GaN(0001), with three F for every four top Ga atoms, after replacing 2.9 N per nm² by 3 F each, 1.05 nm² cell by rev-vdW-DF2//r2SCAN+rVV10 (remark: a rebuilt layer, which a real surface needn't reach; the polar slab has an unscreened field) => vacuum potential energy step change from the unmodified surface, relative to the deep-slab potential 0.20 eV
SrTiO3(001) (tetragonal, SrO-terminated), bare before adsorption of 5.0 HCl per nm², 1.21 nm² cell by rev-vdW-DF2//r2SCAN+rVV10 (remark: a rebuilt layer, which a real surface needn't reach) => vacuum potential energy step change from the unmodified surface, relative to the deep-slab potential 2.48 eV